First-principles data

| compound | space group | case | functional | remark | result | experiment |
|---|---|---|---|---|---|---|
| Mo4GaSe8 | F-43m | Zn atom occupying a Ga lattice site, on 1 of 4 sublattice sites | r2SCAN+rVV10 | - | substitution energy 0.28 eV | - |
| Hf2WSi3C6 | P3m1 | neutral C antisite on the Si site (site 1 of 3), simulation box of 36 atoms | DFT (PBEsol) | - | density of states within about 0.4 eV of the Fermi level 0.210 states/eV per atom | - |
| Sr4FeCo3N8 | Cm | - | optPBE-vdW | - | density of states within about 0.4 eV of the Fermi level 0.653 states/eV per atom; energy of mixing from SrFeN2 and SrCoN2 in the Cmce structure -5.864 meV/atom | - |
| Sc4In3N7 | Immm | neutral Sc-site vacancy (site 2 of 2), 28-atom cell, μi = μi(pure element) | PET-OMat-S (machine-learned potential) | - | defect formation energy 8.48 eV | - |
| (100)-oriented ordered PbSe0.5Te0.5 surface | I41/amd | 9.4 Å slab | DFT-LDA | doubtful: it includes the strain energy of another functional's geometry | surface energy 0.29 J/m² | - |
| (010)-oriented SrTeO4 surface | P2/c | 18.1 Å slab | rev-vdW-DF2 | doubtful: it includes the strain energy of another functional's geometry | surface energy 0.56 J/m² | - |
| ZrNiAuAl | - | (10-10)-oriented film, approximately 11 Å thick, with Zn on the outermost Au sites | r2SCAN meta-GGA | - | work function 3.64 eV | - |
| β-Si3N4 | - | - | PBE0 | - | calculated widest gap near the Fermi level 6.657 eV; calculated gap between filled and empty levels 6.657 eV | Si3N4 (amorphous): band gap 5.0 eV (stoichiometric) |